Computed values

the reaction COH* → CO* + H* on Ir(111) was studied in harmonic transition-state theory on RPBE//rev-vdW-DF2, where its decadic logarithm of the forward rate coefficient in s⁻¹ at 200 °C equals 2.3, its decadic logarithm of the forward rate coefficient in s⁻¹ at 300 °C equals 4.2, its decadic logarithm of the forward rate coefficient in s⁻¹ at 400 °C equals 5.4 and its log10 k$_{b}$ (s⁻¹ per site, unit coverages) at 300 °C equals -4.6. Within harmonic transition-state theory on r2SCAN+rVV10//rev-vdW-DF2, the reaction NH3* + Br* → NH2* + HBr* on Mo(321) (remark: the same calculation in rev-vdW-DF2 missed its lab check on barriers; only an estimate, as no saddle converged) is found to have a log10(k$_{f}$/s⁻¹) at 200 °C, per site at unit coverages of -3.8, a log10(k$_{f}$/s⁻¹) at 300 °C, per site at unit coverages of -0.9, a log10(k$_{f}$/s⁻¹) at 400 °C, per site at unit coverages of 1.2 and a log10 k$_{b}$ (s⁻¹ per site, unit coverages) at 300 °C of 11.7.